First-principles data

LDA gives anatase TiO2 with 2 Ti replaced by Te in a supercell of 8 formula units (SG P-1, 1 SQS cell, unstressed, ideal-anatase axes a ≤ b) (remark: the same calculation in PBEsol on the r2SCAN+rVV10 structure missed its lab check) a high-frequency dielectric constant along a of 5.63, a clamped-ion permittivity along the b axis of 6.37 and an ε∞ along c of 6.30.
PBEsol on r²SCAN+rVV10 geometries gives perovskite SrZrO3 ((111) film at 0% biaxial strain, space group Pnma, pseudocubic axes a ≤ b ≤ c) (remark: this method missed its lab check) a high-frequency dielectric constant along a of 4.65, a clamped-ion permittivity along the b axis of 4.68 and an ε∞ along c of 4.68.
LDA predicts that the 16-formula-unit anatase TiO2 cell containing 1 substitutional Mg_Ti and 2 interstitial H_i (most stable of the configurations tested, unstressed, P1 space group, axes in the ideal anatase setting with a ≤ b) (remark: the same calculation in PBEsol on the r2SCAN+rVV10 structure missed its lab check) has a high-frequency dielectric constant along a of 6.52, a clamped-ion permittivity along the b axis of 6.54 and an ε∞ along c of 5.85.
LDA gives perovskite SrTiO3 ((111) film at +0.5% biaxial strain, space group Cc, pseudocubic axes a ≤ b ≤ c) (remark: the same calculation in PBEsol on the r2SCAN+rVV10 structure missed its lab check) a high-frequency dielectric constant along a of 6.36, a clamped-ion permittivity along the b axis of 6.33 and an ε∞ along c of 6.33.
PBEsol gives the perovskite compound CaZrO3 (pseudomorphic (001) layer, equibiaxial strain -1%, crystal symmetry P21/m, pseudocubic axis convention a ≤ b) (remark: the same calculation in PBEsol on the r2SCAN+rVV10 structure missed its lab check) a high-frequency dielectric constant along a of 4.71, a clamped-ion permittivity along the b axis of 4.62 and an ε∞ along c of 4.72.
PBEsol on r²SCAN+rVV10 geometries gives perovskite SrTiO3 with 1 Ga and 1 Nb both substituting for Ti per 8 formula units (zero-stress geometry in P1, lowest-energy atomic arrangement found, axes chosen so that apc ≤ bpc ≤ cpc) (remark: this method missed its lab check) a high-frequency dielectric constant along a of 5.80, a clamped-ion permittivity along the b axis of 5.80 and an ε∞ along c of 5.92.
PBEsol gives perovskite CaTiO3 with 1 Ga for Ti and 1 Nb for Ti in 8 formula units (lowest arrangement found, stress-free, space group P1, pseudocubic axes a ≤ b ≤ c) (remark: the same calculation in PBEsol on the r2SCAN+rVV10 structure missed its lab check) a high-frequency dielectric constant along a of 5.83, a clamped-ion permittivity along the b axis of 5.87 and an ε∞ along c of 5.81.
PBEsol on r²SCAN+rVV10 geometries gives Dy/Ta co-substituted anatase TiO2 with 1 Dy and 1 Ta on the Ti sublattice per 8 f.u. (most stable of the configurations tested, unstressed, P1 space group, axes in the ideal anatase setting with a ≤ b) (remark: this method missed its lab check) a high-frequency dielectric constant along a of 6.16, a clamped-ion permittivity along the b axis of 5.97 and an ε∞ along c of 5.45.
PBEsol gives perovskite SrTiO3 with 1 La for Sr and 1 Li for Sr in 8 formula units (lowest arrangement found, stress-free, space group Amm2, pseudocubic axes a ≤ b ≤ c) (remark: the same calculation in PBEsol on the r2SCAN+rVV10 structure missed its lab check) a high-frequency dielectric constant along a of 6.07, a clamped-ion permittivity along the b axis of 5.90 and an ε∞ along c of 5.90.
PBEsol on r²SCAN+rVV10 geometries predicts that rutile TiO2 with 2 Ti replaced by Ga and 1 oxygen vacancy in a supercell of 8 formula units (stress-free P1 cell, most stable atomic arrangement found, axes from the ideal rutile unit cell (a ≤ b)) (remark: this method missed its lab check) has a high-frequency dielectric constant along a of 6.11, a clamped-ion permittivity along the b axis of 6.12 and an ε∞ along c of 7.01.
LDA gives TiO2:Ca,F (rutile, 1 Ca_Ti + 2 F_O in 8 f.u.) (stress-free P1 cell, most stable atomic arrangement found, axes from the ideal rutile unit cell (a ≤ b)) (remark: the same calculation in PBEsol on the r2SCAN+rVV10 structure missed its lab check) a high-frequency dielectric constant along a of 6.07, a clamped-ion permittivity along the b axis of 5.96 and an ε∞ along c of 6.87.
LDA predicts that perovskite SrTiO3 with 1 Al for Ti and 1 Ta for Ti in 4 formula units (lowest arrangement found, stress-free, space group P4/m, pseudocubic axes a ≤ b ≤ c) (remark: the same calculation in PBEsol on the r2SCAN+rVV10 structure missed its lab check) has a high-frequency dielectric constant along a of 5.29, a clamped-ion permittivity along the b axis of 5.29 and an ε∞ along c of 5.43.
PBEsol predicts that anatase TiO2 with 1 Mg for Ti and 2 Ta for Ti in 8 formula units (lowest arrangement found, stress-free, space group Cm, the ideal anatase cell's axes a ≤ b) (remark: the same calculation in PBEsol on the r2SCAN+rVV10 structure missed its lab check) has a high-frequency dielectric constant along a of 5.98, a clamped-ion permittivity along the b axis of 5.94 and an ε∞ along c of 5.41.
PBEsol on r²SCAN+rVV10 geometries predicts that a rutile cell of 8 TiO2 formula units with 4 Ti replaced with La and 2 O atoms removed (lowest arrangement found, stress-free, space group Cc, the ideal rutile cell's axes a ≤ b) (remark: this method missed its lab check; the rutile cell is probably only metastable; the rutile cell is partly reconstructed) has a high-frequency dielectric constant along a of 4.90, a clamped-ion permittivity along the b axis of 4.90 and an ε∞ along c of 5.17.
PBEsol predicts that TiO2 (rutile) ((100) film strained 25% of the way to the lattice of MoO2, space group C2, the ideal rutile cell's axes) (remark: the same calculation in PBEsol on the r2SCAN+rVV10 structure missed its lab check; its symmetry isn't settled) has a high-frequency dielectric constant along a of 7.11, a clamped-ion permittivity along the b axis of 7.22 and an ε∞ along c of 8.78.
LDA gives the anatase polymorph of TiO2 with substitution of 1 Ti by Be and 2 O by F in every 16 formula units (most stable of the configurations tested, unstressed, P1 space group, axes in the ideal anatase setting with a ≤ b) (remark: the same calculation in PBEsol on the r2SCAN+rVV10 structure missed its lab check) a high-frequency dielectric constant along a of 6.43, a clamped-ion permittivity along the b axis of 6.52 and an ε∞ along c of 5.80.
PBEsol on r²SCAN+rVV10 geometries gives perovskite SrTiO3 with 1 Zr for Ti in 4 formula units ((001) film clamped to the lattice of LaNiO3, space group P4, pseudocubic axes a ≤ b) (remark: this method missed its lab check; for one orientation of the dopants) a high-frequency dielectric constant along a of 5.74, a clamped-ion permittivity along the b axis of 5.74 and an ε∞ along c of 5.27.
PBEsol predicts that rutile TiO2 with 1 Sr for Ti and 2 interstitial H in 16 formula units (lowest arrangement found, stress-free, space group P1, the ideal rutile cell's axes a ≤ b) (remark: the same calculation in PBEsol on the r2SCAN+rVV10 structure missed its lab check; the rutile cell can't hold a distortion that may lower it) has a high-frequency dielectric constant along a of 6.59, a clamped-ion permittivity along the b axis of 6.58 and an ε∞ along c of 7.59.
PBEsol gives a rutile-based superlattice of TiO2 and SnO2 layered parallel to the (100) plane (stress-free P2 phase, 3/1 cation-plane repeat, a, b, c directions of ideal rutile) (remark: the same calculation in PBEsol on the r2SCAN+rVV10 structure missed its lab check) a high-frequency dielectric constant along a of 6.11, a clamped-ion permittivity along the b axis of 6.27 and an ε∞ along c of 7.24.
PBEsol on r²SCAN+rVV10 geometries gives (Y, Al) co-substituted perovskite CaTiO3 (4 Y on Ca sites and 4 Al on Ti sites per 8 formula units) (single SQS, zero stress, space group P1, pseudocubic axes with a ≤ b ≤ c) (remark: this method missed its lab check) a high-frequency dielectric constant along a of 5.05, a clamped-ion permittivity along the b axis of 5.08 and an ε∞ along c of 5.03.
PBEsol on r²SCAN+rVV10 geometries gives rutile TiO2 with 1 Al for Ti and 1 interstitial H in 8 formula units (lowest arrangement found, (110) film at 0% biaxial strain, space group P1, the ideal rutile cell's axes a ≤ b) (remark: this method missed its lab check) a high-frequency dielectric constant along a of 6.41, a clamped-ion permittivity along the b axis of 6.50 and an ε∞ along c of 7.49.
PBEsol on r²SCAN+rVV10 geometries predicts that Ge-substituted perovskite BaTiO3 (1 Ge on Ti sites per 8 formula units) (stress-free R3m crystal, a ≤ b ≤ c along the pseudocubic cell edges) (remark: this method missed its lab check) has a high-frequency dielectric constant along a of 5.93, a clamped-ion permittivity along the b axis of 5.93 and an ε∞ along c of 5.93.
r²SCAN+rVV10 gives the perovskite compound BaTiO3 (stress-free R3m crystal, a ≤ b ≤ c along the pseudocubic cell edges) (remark: not checked against measurements; from finite fields, so perhaps 2-3% low) a high-frequency dielectric constant along a of 5.37, a clamped-ion permittivity along the b axis of 5.37 and an ε∞ along c of 5.34.
PBEsol predicts that rocksalt-structured BaO (stress-free, space group Fm-3m, pseudocubic axes a ≤ b ≤ c) (remark: the same calculation in PBEsol on the r2SCAN+rVV10 structure missed its lab check) has a high-frequency dielectric constant along a of 4.28, a clamped-ion permittivity along the b axis of 4.28 and an ε∞ along c of 4.28.
LDA gives rutile TiO2 with 4 Mg for Ti and 8 Ta for Ti in 12 formula units (lowest arrangement found, stress-free, space group P42/mnm, the ideal rutile cell's axes a ≤ b) (remark: the same calculation in PBEsol on the r2SCAN+rVV10 structure missed its lab check) a high-frequency dielectric constant along a of 5.00, a clamped-ion permittivity along the b axis of 5.00 and an ε∞ along c of 5.49.
LDA predicts that an anatase TiO2 supercell of 16 formula units with 1 Ti replaced by Mg and 1 O vacancy (minimum-energy configuration among those sampled, fully optimized, Pm symmetry, axes as in undistorted anatase, ordered a ≤ b) (remark: the same calculation in PBEsol on the r2SCAN+rVV10 structure missed its lab check) has a high-frequency dielectric constant along a of 6.44, a clamped-ion permittivity along the b axis of 6.16 and an ε∞ along c of 5.89.
PBEsol predicts that the perovskite compound LaAlO3 (pseudomorphic (110) layer, equibiaxial strain +2%, crystal symmetry C2/c, pseudocubic axis convention a ≤ b) (remark: the same calculation in PBEsol on the r2SCAN+rVV10 structure missed its lab check) has a high-frequency dielectric constant along a of 4.73, a clamped-ion permittivity along the b axis of 4.73 and an ε∞ along c of 4.81.
PBEsol predicts that anatase-structured TiO2–ZrO2 ordered as a (100) superlattice (1 and 1 cation planes in turn, stress-free, space group P21/m, the ideal anatase cell's axes) (remark: the same calculation in PBEsol on the r2SCAN+rVV10 structure missed its lab check) has a high-frequency dielectric constant along a of 5.25, a clamped-ion permittivity along the b axis of 5.45 and an ε∞ along c of 5.07.
LDA predicts that TiO2 (rutile) ((111) thin film, -1% in-plane biaxial strain, C2/m structure, parent rutile axes a ≤ b) (remark: the same calculation in PBEsol on the r2SCAN+rVV10 structure missed its lab check) has a high-frequency dielectric constant along a of 7.50, a clamped-ion permittivity along the b axis of 7.50 and an ε∞ along c of 8.80.
LDA predicts that TiO2 (rutile) ((101) film strained 25% of the way to the lattice of RuO2, space group P21/c, the ideal rutile cell's axes) (remark: the same calculation in PBEsol on the r2SCAN+rVV10 structure missed its lab check) has a high-frequency dielectric constant along a of 7.49, a clamped-ion permittivity along the b axis of 7.43 and an ε∞ along c of 8.85.
PBEsol on r²SCAN+rVV10 geometries gives an anatase TiO2 supercell of 8 formula units with 2 Ti replaced by Er and 1 O vacancy (most stable of the configurations tested, unstressed, P1 space group, axes in the ideal anatase setting with a ≤ b) (remark: this method missed its lab check; the anatase cell is probably only metastable; the anatase cell is partly reconstructed) a high-frequency dielectric constant along a of 5.32, a clamped-ion permittivity along the b axis of 5.15 and an ε∞ along c of 5.34.
PBEsol gives the Ruddlesden-Popper form of Ca4Ti3O10 (sp. gr. P21/c, zero external stress, indexed on the ideal Ruddlesden-Popper cell, b ≥ a) (remark: the same calculation in PBEsol on the r2SCAN+rVV10 structure missed its lab check; the Ruddlesden-Popper cell can't hold tilts that may lower it) a high-frequency dielectric constant along a of 5.68, a clamped-ion permittivity along the b axis of 5.68 and an ε∞ along c of 5.49.